With PET-OMAD-S (machine-learned potential), we obtain for the (001) surface of FeSb2 (Pnnm) (7.8 Å film) an E_surf of 1.18 J m-2.